Simulation summary

| compound | space group | system | functional | remark | result |
|---|---|---|---|---|---|
| acid-promoted Si-C bond cleavage of SiF3-C2H5 by H3O⁺ in aqueous solution, a cluster model for as-deposited and plasma-treated low-k dielectrics | - | 3 additional explicit water molecules, 1 M etchant, associative mechanism | ωB97M-V/SMD//B3LYP-D4 | this method missed its lab check; in ωB97M-V/SMD it lies below a neighboring minimum, so is no barrier from that side; probably too high, as the hydronium must stay beside the bond | Gibbs free energy of the first transition state (Si-O bond formation) relative to the separated reactants at 25 °C 66.3 kJ mol⁻¹ |
| antiparallel bilayer of H-WTe2 on PtS2 in AbC BaB stacking | - | stacking notation starts at the bottom, capitals mark anions, common in-plane lattice imposed on the layers | DFT-LDA | not checked against measurements | calculated E_gap 0.49 eV |
| bare monoclinic HfO2(001) | - | etch step COF2(g) → COF (on 1 Hf and 1 O) + F (on 2 Hf), with the surface's Hf-O formed, and Hf-O parted (COF2 breaking its C-F bond), 1.06 nm² cell | r2SCAN+rVV10 | not checked against measurements; the surface is metastable, as it has a lower form | E_ads before reaction (negative = bound) -0.93 eV; reaction energy from the separated reactants to the product -3.68 eV |
| amorphous Hf2Si2O5N2 | - | reaction Si-O + NH3 → Si-NH2 + H-O of one molecule with one Si-O bond, mean over 3 typical bonds | r2SCAN on r2SCAN+rVV10 geometries | barely checked against measurements; a learned potential made the glass; probably about 0.2 eV too low, to judge by coupled cluster on molecules; the search is unsure in glasses with a metal; a higher saddle may lie on the way; includes the molecule's move from another atom, where it may react more easily; at some sites a higher saddle may lie on the way | E_act with respect to the molecule's most favorable state next to the bond 1.97 eV |
| amorphous In-Zn oxide (In:Zn = 2:1) | - | O atom (neighbours In at 2.02 Å (which has 4 O), In at 2.08 Å (5 O), In at 2.32 Å (6 O), In at 2.44 Å (6 O); 2.48 Å from the defect) at an O vacancy (charge +2; the missing O was bonded to 3 In; nearest metals In at 2.3 Å, In at 2.3 Å, In at 2.4 Å, Zn at 3.1 Å and In at 3.6 Å) | LAK with a full core hole on r2SCAN geometries | such values missed their lab check; a learned potential made the glass | O K-edge absorption onset shift relative to the same atom without the defect -1.45 eV; O K-edge XAS centroid shift vs. the same atom in the defect-free structure -0.38 eV |
| amorphous Al2O3 between W(110) electrodes with 6.2 more O per nm² | - | W atom (bonded to 1 O at 2.06 Å and 10 W at 2.69 to 3.25 Å; bonded to the added O; 4.4 Å into the electrode from the electrode's other outer plane) at interstitial O (3.3 Å into the electrode from the electrode's outer plane) in a stack | r2SCAN ΔSCF | atoms' shifts narrowly missed their lab check; one small model of the interface; the stack has a lower, rebuilt form | W 4f7/2 XPS peak position in binding energy (EF = 0, calibrated to one measured peak) 31.32 eV; ΔEB(W 4f) relative to the electrode-interior average without the defect 0.20 eV |
| zinc-blende SiGe | - | Au atom occupying a Si lattice site (Au_Si), an ordered alloy, charge +1, spin 1, about C1 symmetry, nucleus: Au with 4 Ge at 2.49 to 2.53 Å, part of the defect and with the most spin | PBEsol on HSE06 geometries | the ground state is unsure | spin-up minus spin-down electron count in the atom's Voronoi cell 0.262 electrons |
| β-Si3N4(0001) terminated with 6.0 NH2 and 6.0 NH groups per nm² | - | reaction N-H* + [Cu(iPr-amd)]2 → N-Cu2(iPr-amd)* + HiPr-amd (first ligand exchange; iPr-amd = N,N'-diisopropylacetamidinato), simulation cell of area 1.50 nm² | transition-state theory on r2SCAN+rVV10 | this method missed its lab check on barriers; crowded by its periodic images; the products lie above the transition state | log10(kf/s⁻¹) at 100 °C starting from the adsorbed pre-reaction complex 2.4; log10(kf/s⁻¹) at 200 °C starting from the adsorbed pre-reaction complex 4.6; log10(kf/s⁻¹) at 300 °C starting from the adsorbed pre-reaction complex 6.0; log10(kf/s⁻¹) at 400 °C starting from the adsorbed pre-reaction complex 7.0 |
| TiSi | Pnma, No. 62 | vacancy-assisted Ge migration, substituting for Si, with an Si vacancy partner, cell setting b < c < a | DFT (r2SCAN) | this method missed its lab check | activation energy for diffusion with a frozen-in vacancy concentration 2.96 eV |
| alpha-CaF2 | - | As atom occupying a F lattice site (As_F) | hybrid DFT (HSE06) | - | arsenic displacement from the lattice site in the +4 charge state 2.09 Å |
| diamond (C) | - | Al–Be complex (Al_C–Be_C), charge 0, spin 1/2, about Cs symmetry, nucleus: C with 4 C at 1.50 to 1.55 Å, 1.5 Å from the atom with the most spin | DD-PBE0 on HSE06 geometries | - | isotropic HFCC for ¹³C -11.7 MHz; ¹³C anisotropic hyperfine parameter b (A∥ = a + 2b) 1.45 MHz; spin-up minus spin-down electron count in the atom's Voronoi cell 0.002 electrons |
| Ga adsorbed on free-standing single-layer 2H-WS2 | - | - | r2SCAN+rVV10 | depends on the cell's size; not checked against measurements | binding energy of the free neutral atom to the sheet (positive if bound) 1.05 eV |
| Ru(0001) with 1 ML of H in fcc sites | - | O atom (bonded to S, and to Ru of the surface) of intact adsorbed SO2, θ = 0.99 nm⁻² | RPBE ΔSCF on r2SCAN+rVV10 geometries | not checked against measurements; a bond of the surface opens | O 1s BE shift (after adding the work function of the surface without adsorbates, reference: O attached to S in SO2 vapor) -4.66 eV |
| B replacing Ge near the interface of GeO2 on Ge(001) | - | 3.6 angstroms inside the germanium from interface 1 | DFT (r2SCAN) | one site in one model; shallow levels aren't counted | thermodynamically stable charge state across the entire band gap of Ge -1 e |
| rock salt AlN with B on 8.33% of the cation sites and La on 8.33% of the cation sites | - | stress-free, one quasi-random Al40B4La4N48 cell | HSE06 on r2SCAN+rVV10 geometries | the same calculation in r2SCAN+rVV10 missed its lab check | ΔE relative to wurtzite 418.6 meV per formula unit |
| reaction HF* + O* → OH* + F* on Al/Cu-terminated θ-CuAl2(101) | - | - | rev-vdW-DF2 | this method missed its lab check | ETS − EIS, with the reactants adsorbed separately as the initial state 0.02 eV |
| InN(0001) with H background coverage around the reaction site | - | reaction AlCH3(g) + NH2* → NH(AlH(CH3))* (insertion in a surface bond) at a surface In atom, 0.75 ML H coverage, H on an adjacent In, 1.30 nm² surface cell | r2SCAN+rVV10 | not checked against measurements; the surface rearranged as it relaxed | reaction energy relative to the separated reactants -3.11 eV |
| Ga2O3 in the amorphous phase | - | O atom (bonded to 3 Ga; 2.08 Å from the defect) at an O vacancy with one H 2.3 Å away (charge -1; as H on metal; the missing O was bonded to 3 Ga; the metals nearest to the vacant site are Ga at 1.0 Å, Ga at 1.7 Å, Ga at 3.0 Å, Ga at 3.5 Å and Ga at 3.6 Å) | DFT (r2SCAN) | such values missed their lab check; a learned potential made the glass; metals trap two of the electrons; includes a lasting rearrangement of the glass | NQCC C_Q for ¹⁷O 5.91 MHz; asymmetry parameter of the nuclear quadrupole interaction 0.21 |
| silicon (100) surface in the 2×1 reconstruction with one hydrogen atom at each end of every dimer | - | etch step H2O2(g) → H2O (near the surface, with no covalent bond to it) + O (on the site's neighbour Si and the site's own Si), with the surface's Si-Si (the named bond) parted (the first reaction of H2O2 near the Si-Si back bond of (*Si)2(*SiH)Si(OH)), in-plane cell area of 1.18 nm² | HSE06-D3(BJ)//r2SCAN+rVV10 | its k-points omit Γ, so the gap may be too wide | calculated electronic band gap of the thin slab prior to the step, with surface states included 2.09 eV; vacuum-aligned HOMO level of the starting slab -5.39 eV; E_LUMO − E_vac of the slab before reaction -3.30 eV; calculated energy gap Eg of the thin slab with its surface states at the transition state 1.16 eV; calculated E_gap (thin slab, incl. surface states, products adsorbed) 2.28 eV |
| 4H-SiC | P63mc, No. 186 | C–vacancy complex (C_Si–Va_Si), Si(h) and Si(k) sites, total magnetization 2 μ_B (q = -2) and 1 μ_B (q = -3) | hybrid DFT (HSE06) | the spin is unsure; such values missed their lab check | reorganisation energy λ for q = -2, starting at the q = -3 equilibrium geometry 0.32 eV; Huang–Rhys factor in charge state -2, starting from the geometry of charge state -3 4.3; ħω_eff, charge state q = -2, along the -2/-3 configuration coordinate 66 meV; reorganisation energy λ for q = -3, starting at the q = -2 equilibrium geometry 0.35 eV; Huang–Rhys factor in charge state -3, starting from the geometry of charge state -2 4.5; ħω_eff, charge state q = -3, along the -2/-3 configuration coordinate 71 meV |
| α-Al2O3(1-102) after hydroxylation, with 4.1 OH/nm² in terminal and 4.1 OH/nm² in bridging positions | - | C atom (bonded to 3 H and O) of intact adsorbed MeOH, θ = 0.82 nm⁻² | HSE06 ΔSCF on r2SCAN+rVV10 geometries | not checked against measurements | binding-energy shift of the C 1s XPS peak relative to C attached to 3 H and one O in gaseous methyl alcohol -0.54 eV |
| reaction RhCp(CO)2* + O* → Rh(CO)2* + cyclo[CH(O)CHCHCHCH]* on Rh(211) precovered with 7.9 O per nm² | - | A = 1.78 nm² | harmonic transition-state theory on optB88-vdW//rev-vdW-DF2 | the same calculation in rev-vdW-DF2 missed its lab check on clean surfaces' barriers; the layer rearranges into a higher form than its reference, and a lower one may exist; an adsorbate's ring lies on the surface, and has nearly left its metal; may be too fast, as any rise to the separated fragments isn't counted | log10 of the forward rate coefficient in s⁻¹ per surface site at 200 °C, for unit coverages of the reactants -1.1; log10 of the forward rate coefficient in s⁻¹ per surface site at 300 °C, for unit coverages of the reactants 1.4; log10 of the forward rate coefficient in s⁻¹ per surface site at 400 °C, for unit coverages of the reactants 3.1 |
| adsorbed HCl on CoSi(100) (mixed Co/Si termination, H precoverage 15.4 nm⁻²) | - | A = 1.17 nm² | r2SCAN+rVV10//rev-vdW-DF2 | the same calculation in rev-vdW-DF2 missed its lab check on clean surfaces; the slab's lower magnetic state isn't used | E_ads (negative if bound) -0.31 eV |
| an intermediate of the gas-phase ligand exchange MoF5 + AlI3 → MoF4I + AlFI2 | - | doublet, with both the old and the new bonds | ωB97X-D3(BJ) | - | r_Al–F (bond formed during the reaction) 1.78 Å; MBO of the Al–F bond that forms in the reaction 0.65 |